First-principles data

With DFT (PBEsol), we obtain for the cadmium impurity atom on the (111) facet of Ni (Fm-3m, No. 225) (unreconstructed, with the B step (close-packed, with a triangular microfacet), on the vicinal (332) surface with terraces 11.3 Å wide, one Cd per 7.3 Å of step, with Cd as an adatom on the terrace, in an hcp hollow) an atomic magnetic moment of cadmium of 0.0 μB.